{"formula": "wurtzite Al0.83Sc0.17N with Lu on 16.7% of the cation sites", "case": "stress-free, one quasi-random Al32Sc8Lu8N48 cell", "xc": "r²SCAN+rVV10", "remark": "this method missed its lab check", "k_t² [%]": 17.5}
{"formula": "Mg-Ge co-doped wurtzite AlN with 8.33% Mg and 8.33% Ge on the cation sites", "case": "fully relaxed, single Al40Mg4Ge4N48 SQS", "xc": "r²SCAN+rVV10", "remark": "this method missed its lab check", "k_t² [%]": 6.7}
{"formula": "Y-doped wurtzite GaN with Y on 8.33% of cation sites", "case": "(0001) film, equibiaxial strain +3%, one SQS realization, cell contents Ga44Y4N48", "xc": "DFT-LDA", "remark": "not checked against measurements", "k_t² [%]": 7.4}
{"formula": "wurtzite AlN with Mg on 8.33% of the cation sites and Ti on 8.33% of the cation sites", "case": "(0001) film at +1% biaxial strain, one quasi-random Al40Mg4Ti4N48 cell", "xc": "DFT-LDA", "remark": "the same calculation in r2SCAN+rVV10 missed its lab check", "k_t² [%]": 15.9}
{"formula": "Be-Ti co-doped wurtzite GaN with 4.17% Be and 4.17% Ti on the cation sites", "case": "fully relaxed, single Ga44Be2Ti2N48 SQS", "xc": "DFT (PBEsol)", "remark": "not checked against measurements", "k_t² [%]": 1.4}
{"formula": "B-doped wurtzite AlN with B on 12.5% of cation sites", "case": "fully relaxed, single Al42B6N48 SQS", "xc": "DFT-LDA", "remark": "the same calculation in r2SCAN+rVV10 missed its lab check", "k_t² [%]": 6.0}
{"formula": "Mg-W co-doped wurtzite GaN with 6.25% Mg and 2.08% W on the cation sites", "case": "fully relaxed, single Ga44Mg3WN48 SQS", "xc": "DFT (PBEsol)", "remark": "not checked against measurements", "k_t² [%]": 1.8}
{"formula": "wurtzite AlN with Sr on 4.17% of the cation sites and Ge on 4.17% of the cation sites", "case": "stress-free, one quasi-random Al44Sr2Ge2N48 cell", "xc": "r2SCAN meta-GGA", "remark": "the same calculation in r2SCAN+rVV10 missed its lab check", "k_t² [%]": 6.0}
{"formula": "wurtzite GaN with Sc on 41.7% of the cation sites", "case": "(0001) film at -1% biaxial strain, one quasi-random Ga28Sc20N48 cell", "xc": "DFT (PBEsol)", "remark": "not checked against measurements", "k_t² [%]": 8.3}
{"formula": "Be-Zr co-doped wurtzite GaN with 16.7% Be and 16.7% Zr on the cation sites", "case": "fully relaxed, single Ga32Be8Zr8N48 SQS", "xc": "DFT-LDA", "remark": "not checked against measurements", "k_t² [%]": 10.3}
{"formula": "wurtzite AlN with B on 8.33% of the cation sites", "case": "(0001) film at +2% biaxial strain, one quasi-random Al44B4N48 cell", "xc": "DFT-LDA", "remark": "the same calculation in r2SCAN+rVV10 missed its lab check", "k_t² [%]": 12.7}
{"formula": "wurtzite AlN with hafnium substituted on 6.25% of cation sites and a compensating cation-vacancy concentration of 2.08% of cation sites", "case": "(0001) film, equibiaxial strain +1%, one SQS realization, cell contents Al44Hf3N48", "xc": "r2SCAN meta-GGA", "remark": "the same calculation in r2SCAN+rVV10 missed its lab check", "k_t² [%]": 11.5}
{"formula": "Be-Ti co-doped wurtzite AlN with 8.33% Be and 8.33% Ti on the cation sites", "case": "fully relaxed, single Al40Be4Ti4N48 SQS", "xc": "r2SCAN meta-GGA", "remark": "the same calculation in r2SCAN+rVV10 missed its lab check", "k_t² [%]": 7.8}
{"formula": "Zn-Hf co-doped wurtzite Al0.75Sc0.25N with 2.08% Zn and 2.08% Hf on the cation sites", "case": "fully relaxed, single Al34Sc12HfZnN48 SQS", "xc": "DFT (PBEsol)", "remark": "the same calculation in r2SCAN+rVV10 missed its lab check", "k_t² [%]": 17.7}
{"formula": "wurtzite AlN with zirconium substituted on 6.25% of cation sites and a compensating cation-vacancy concentration of 2.08% of cation sites", "case": "(0001) film, equibiaxial strain +3%, one SQS realization, cell contents Al44Zr3N48", "xc": "DFT (PBEsol)", "remark": "the same calculation in r2SCAN+rVV10 missed its lab check", "k_t² [%]": 25.9}
{"formula": "Zn-Ge co-doped wurtzite GaN with 4.17% Zn and 4.17% Ge on the cation sites", "case": "fully relaxed, single Ga44Zn2Ge2N48 SQS", "xc": "DFT-LDA", "remark": "not checked against measurements", "k_t² [%]": 1.6}